Within r2SCAN+rVV10//rev-vdW-DF2, the BOC(CH3)(CHC(CH3)(O)) surface species on Cu(111) (remark: the same calculation in rev-vdW-DF2 missed its lab check) is found to have a formation energy (against BH3(g), H2O(g), CH4(g) and H2(g)) of 4.59 eV.
BH3 adsorbed on hydroxylated m-HfO2(-111), 2.3 terminal + 2.3 bridging OH nm⁻² (coverage 0.76 per nm², intact) was studied in ωB97M-V//r2SCAN+rVV10 (remark: not checked against measurements), where its adsorption energy (against half a free B2H6 molecule) equals -1.01 eV.
Within r2SCAN ΔSCF on r2SCAN+rVV10 geometries, a Cl atom (bonded to B, and to Si of the surface; one of 3 alike) of intact adsorbed BCl3 on clean (0001) surface of β-Si3N4 (coverage 0.67 per nm²) (remark: its lab check passed, but had no case like this; the surface is metastable, as it has a lower form; at best metastable, as a reacted form is lower) is found to have a core-level Cl 2p3/2 binding energy (from the vacuum level of the adsorbate-free surface, calibrated to one measured line) of 206.71 eV.
Within transition-state theory on rev-vdW-DF2//r2SCAN+rVV10, H2 adsorbed on a full inhibitor layer of pyrrole (bound by pyrrole → C4H4N* + ½ H2; 4.6 per nm²) on clean (110) surface of molybdenum (1.54 nm² cell, gas at 10 Pa) (remark: r2SCAN+rVV10 missed its lab check on layers' densities and losses) is found to have a log10 of the equilibrium fractional coverage by the intact molecule, ignoring reactions (250 °C) of -7.7.
dissociation of adsorbed SiH2I2 into adsorbed SiH2I and an adsorbed I atom on Si-terminated PtSi(011) (axes b < a < c) was studied in rev-vdW-DF2 (remark: not checked against measurements), where its reaction energy (each species adsorbed separately) equals -1.48 eV.
the gas-phase dissociative electron attachment e⁻ + SnCl3(NEtMe) → SnCl2(NEtMe) + Cl⁻ was studied in ωB97M-V//ωB97X-D3(BJ) (remark: not checked against measurements), where its thermochemical threshold energy at 0 K equals -0.28 eV.
the gas-phase reaction SiH3N(C(CH3)(NCH3))(CH3) → SiH3N(C(CH3)(N))(CH3) + CH3 was studied in RPBE//PBE0-D3(BJ) (remark: not checked against measurements), where its reaction enthalpy at 298 K equals 291.8 kJ/mol.
1,3-diisopropylimidazol-2-ylidene adsorbed on methyl-terminated amorphous SiO2 with residual OH (2.8 Si-CH3 and 1.4 OH per nm²), a model of SiOCH (1.45 nm² cell, gas at 10 Pa) was studied in transition-state theory on rev-vdW-DF2//r2SCAN+rVV10 (remark: not checked against measurements; one patch of a glass that a learned potential made; the slab may have a lower form), where its log10 of the equilibrium fractional coverage by the intact molecule, ignoring reactions (250 °C) equals -7.4.
Within ωB97M-V//ωB97X-D3(BJ), the gas-phase EI fragmentation pathway WF5(NCO) + e⁻ → WF4(NCO) + F⁺ + 2e⁻ (remark: not checked against measurements) is found to have a thermochemical threshold energy at 0 K of 22.11 eV.
Within r2SCAN + transition-state theory, V_O defect in amorphous InGaZnO4 with a low density of 4.75 g/cm³ (168-atom sample no. 3) (remark: a learned potential made the glass; not checked against measurements) is found to have a log10 of the defect's diffusivity in cm²/s (charge +2, at 100 °C) of -21.6, a log10 of the defect's diffusivity in cm²/s (charge +2, at 200 °C) of -16.9, a log10 of the defect's diffusivity in cm²/s (charge +2, at 300 °C) of -13.9 and a log10 of the defect's diffusivity in cm²/s (charge +2, at 400 °C) of -11.8.
A Zn atom (bonded to 4 O; 3.99 Å from the defect) at an O vacancy (charge +2; the missing O was bonded to 1 In and 3 Zn; nearest metals Zn at 2.0 Å, Zn at 2.3 Å, In at 2.6 Å, Zn at 2.7 Å and Zn at 3.3 Å) in indium zinc oxide (amorphous, 1 In per 3 Zn) was studied in DFT (r2SCAN) (remark: such values missed their lab check; a learned potential made the glass), where its quadrupole coupling C_Q of ⁶⁷Zn equals 21.0 MHz and its field-gradient asymmetry η equals 0.53.
Within PBEsol on r2SCAN geometries, Si on N's site in MoN (Pnma) (remark: not checked against measurements; the perfect host can distort, which makes this less sure) is found to have a solution energy (against bulk Si and N2) of 4.19 eV.
(CH3)3CNH* → (CH3)3CN* + H* on the Si-terminated (10-11) surface of hexagonal MoSi2 was studied in rev-vdW-DF2 (remark: not checked against measurements), where its reaction energy (each species adsorbed separately) equals -0.01 eV.
gas-phase elimination of an atomic bromine anion from PFBr⁻ to leave PF was studied in ωB97M-V//ωB97X-D3(BJ) (remark: not checked against measurements), where its dissociation energy at 0 K equals 0.99 eV.
the gas-phase reaction ZnCl(NH2) → Zn(NH2) + Cl was studied in a collision-limit estimate on ωB97M(2)//PBE0-D3(BJ) (remark: not checked against measurements), where its log10 of an upper bound on the high-pressure rate constant in s⁻¹ (200 °C) equals -32.8, its log10 of an upper bound on the high-pressure rate constant in s⁻¹ (300 °C) equals -24.2 and its log10 of an upper bound on the high-pressure rate constant in s⁻¹ (400 °C) equals -18.2.
Within PBE0-D3(BJ), the gas-phase reaction SiH3(NC4H8) → SiH3 + NC4H8 (NC4H8: pyrrolidino) (remark: not checked against measurements) is found to have a bond dissociation enthalpy at 298 K of 347.6 kJ/mol and a reaction entropy at 298 K and 1 bar of 164 J/(mol K).
An In atom (bonded to 5 O at 2.04 to 2.22 Å) in amorphous In-Ga oxide (In:Ga = 3:1) (defect-free, quenched sample 1) was studied in LAK on r2SCAN geometries (remark: such values missed their lab check, which had only other elements; a learned potential made the glass), where its quadrupole coupling C_Q of ¹¹⁵In equals -202 MHz.
Within r2SCAN+rVV10, a free-standing (001) slab of tetragonal (P42/nmc) Hf0.5Zr0.5O2 with 4 cation layers (indexed on a 3.6 × 3.6 × 5.2 Å cell, Hf and Zr in alternate planes, with 2 H2O taken up on each face per 26 Å² cell) (remark: not checked against measurements; it may have no barrier to the lower form; sensitive to the arrangement of H; only metastable; the k-mesh can miss a band edge) is found to have an ionisation energy (face with the higher vacuum level) of 5.73 eV, an ionisation energy (face with the lower vacuum level) of 5.16 eV, an electron affinity (face with the higher vacuum level) of 1.45 eV, an electron affinity (face with the lower vacuum level) of 0.88 eV and a calculated band gap (counting any surface states) of 4.28 eV.
Within ωB97X-D3(BJ), gaseous InEtCl (name: chloro(ethyl)indium) is found to have a Hirshfeld charge on the In atom of 0.42 e, a Hirshfeld charge on the ethyl ligand of -0.09 e, a Hirshfeld charge on the Cl atom of -0.33 e, a Hirshfeld spin population on the In atom of 0.60, a Hirshfeld spin population on the ethyl ligand of 0.32 and a Hirshfeld spin population on the Cl atom of 0.07.
Within r2SCAN+rVV10, bis(tert-butylimido)bis(dimethylamido)molybdenum adsorbed on amorphous MoO3 with 4.1 OH per nm² (a model of molybdenum's native oxide) (1.46 nm² cell) (remark: not checked against measurements; an electron probably moves on adsorption; one patch of a glass that a learned potential made; the adsorbed molecule is an ion) is found to have a molecular adsorption energy (negative if bound) of -1.64 eV.
Within DFT (r2SCAN), an O atom (bonded to 1 Ga and 3 Zn; 2.99 Å from the defect) at an O vacancy (charge 0; the missing O was bonded to 2 Ga and 1 Zn; nearest metals Ga at 1.4 Å, Ga at 1.6 Å, Zn at 1.7 Å, Zn at 3.3 Å and Zn at 3.4 Å) in amorphous Ga-Zn oxide (Ga:Zn = 1:5) (remark: such values missed their lab check; a learned potential made the glass; the sign means little, as η is near 1) is found to have a quadrupole coupling C_Q of ¹⁷O of -1.80 MHz and a field-gradient asymmetry η of 0.90.
Within DFT (r2SCAN), RuAl (Pm-3m, No. 221) (in shear on (110) along [1-11], other stresses relaxed) (remark: not checked against measurements; approximate; only a few wavevectors were tested) is found to have a true stress at the first instability (by a soft phonon) of 16.8 GPa and an engineering shear strain at the first instability of 18.4 %.
Cu3AsS4 (P-43m, No. 215) (r2SCAN structure) was studied in r2SCAN + Boltzmann transport with a constant relaxation time (remark: this method missed its lab check on Hall coefficients for a constant mean free path; the mean Hall coefficient's sign depends on the scattering that is assumed), where its ordinary weak-field Hall coefficient at 295 K (negative if electron-like) equals -4.78 ×10⁻¹⁰ m³/C.
Within HSE06 on r2SCAN geometries, an In atom (neighbours O at 2.06, 2.09, 2.13, 2.15 and 2.18 Å; nearest metal Ga at 2.88 Å; 4.7 Å from the defect) at an O vacancy holding one H (charge 0; as H on metal; the missing O was bonded to 2 In and 1 Ga; nearest metals In at 1.9 Å, In at 2.0 Å, Ga at 2.7 Å, In at 3.4 Å and In at 3.6 Å) in indium gallium oxide (amorphous, 2 In per 1 Ga) (remark: not checked against measurements; a learned potential made the glass; it may ionize in a larger cell; this method's Ga and In couplings were 30 to 70% too small in two measured radicals; the isotropic part lacks core polarization; this form is never the stable one in HSE06) is found to have an isotropic ¹¹⁵In hyperfine coupling of 126 MHz, a principal ¹¹⁵In hyperfine value (smallest in size) of 125 MHz, a principal ¹¹⁵In hyperfine value (middle in size) of 125 MHz and a principal ¹¹⁵In hyperfine value (largest in size) of 128 MHz.